Computed values

Formula, Symmetry, Case, Method, Remark, "Near-Fermi-level density of states (DOS, window half-width ≈ 0.4 eV) [states/eV per atom]"
TaWN2, Cmc21, "Bi substituting for Ta, 1 in 8", hybrid DFT (HSE06), doubtful: the cell isn't fully relaxed, 0.294